Compound	Space group	Method	Result
TaGaSi	Fdd2	DFT-r2SCAN	formation energy -0.31 eV per atom
Mg6B14O26(SO4)	R3	DFT-HSE06	theoretical smallest valence-to-conduction band separation at the same k-point 6.56 eV
Ag3Sb	P63/mmc	DFT-PBEsol	net magnetic moment μ 0.00 μB/atom
Pb8Cd(BO3)6	R-3	DFT-r2SCAN	formation energy -1.91 eV per atom